First-principles data

Q: What does PBEsol on r²SCAN+rVV10 geometries give for (Ba, Zr) co-substituted perovskite CaTiO3 (1 Ba on Ca sites and 1 Zr on Ti sites per 8 formula units) (space group P1, single quasi-random configuration, relaxed stress-free cell, referred to pseudocubic axes a ≤ b ≤ c) (remark: not checked against measurements)?
A: The mean O Born charge Z* parallel to a is -3.02 e, the ⟨Z*bb⟩ of O is -2.88 e and the mean Z*cc(O) is -2.79 e.

Q: What does PBEsol on r²SCAN+rVV10 geometries give for CaO in the rock-salt structure with Ba occupying 2 of the 16 Ca sites in the cell (one quasi-random cell, stress-free, space group Fmmm, pseudocubic axes a ≤ b ≤ c) (remark: not checked against measurements)?
A: The mean O Born charge Z* parallel to a is -2.42 e, the ⟨Z*bb⟩ of O is -2.42 e and the mean Z*cc(O) is -2.42 e.

Task: estimate the PBEsol on r²SCAN+rVV10 geometries result for perovskite SrZrO3 with 1 Zn for Zr and 2 Nb for Zr in 8 formula units (lowest arrangement found, stress-free, space group P-1, pseudocubic axes a ≤ b ≤ c) (remark: not checked against measurements).
Answer: mean O Born charge Z* parallel to a -2.82 e, ⟨Z*bb⟩ of O -2.79 e and mean Z*cc(O) -2.80 e

Task: estimate the PBEsol on r²SCAN+rVV10 geometries result for (K, Ta) co-doped Ruddlesden-Popper Sr5Ti4O13 (1 K on Sr sites and 1 Ta on Ti sites per 2 formula units) (lowest-energy configuration located, stress-free cell, space-group symmetry C2, ideal RP axes chosen with a ≤ b) (remark: not checked against measurements).
Answer: mean O Born charge Z* parallel to a -3.08 e, ⟨Z*bb⟩ of O -3.08 e and mean Z*cc(O) -2.78 e

Task: estimate the PBEsol on r²SCAN+rVV10 geometries result for rutile TiO2 with 1 Pb_Ti and 2 H_i per 16-f.u. cell (stress-free P1 cell, most stable atomic arrangement found, axes from the ideal rutile unit cell (a ≤ b)) (remark: not checked against measurements; the rutile cell can't hold a distortion that may lower it).
Answer: mean O Born charge Z* parallel to a -2.91 e, ⟨Z*bb⟩ of O -2.94 e, mean Z*cc(O) -3.44 e, mean H Born charge Z* parallel to a 0.81 e, ⟨Z*bb⟩ of H 0.53 e and mean Z*cc(H) 0.40 e

Task: estimate the PBEsol on r²SCAN+rVV10 geometries result for perovskite CaTiO3 with 1 Zn_Ti and 2 Nb_Ti substitutions in 8 formula units (lowest-energy configuration found, zero stress, space group P1, pseudocubic axes with a ≤ b ≤ c) (remark: not checked against measurements).
Answer: mean O Born charge Z* parallel to a -2.92 e, ⟨Z*bb⟩ of O -2.93 e and mean Z*cc(O) -2.89 e

Q: What does PBEsol on r²SCAN+rVV10 geometries give for (Na, Ta) co-substituted perovskite CaTiO3 (4 Na on Ca sites and 4 Ta on Ti sites per 8 formula units) (space group P1, single quasi-random configuration, relaxed stress-free cell, referred to pseudocubic axes a ≤ b ≤ c) (remark: not checked against measurements)?
A: The mean O Born charge Z* parallel to a is -3.08 e, the ⟨Z*bb⟩ of O is -3.03 e and the mean Z*cc(O) is -2.98 e.

Q: What does PBEsol on r²SCAN+rVV10 geometries give for a perovskite-type SrTiO3/BaZrO3 superlattice with (111) interfaces (alternating layers 2 and 2 cation planes thick, no external stress, P1 structure, pseudocubic setting with a ≤ b ≤ c) (remark: not checked against measurements)?
A: The mean O Born charge Z* parallel to a is -3.10 e, the ⟨Z*bb⟩ of O is -3.10 e and the mean Z*cc(O) is -3.10 e.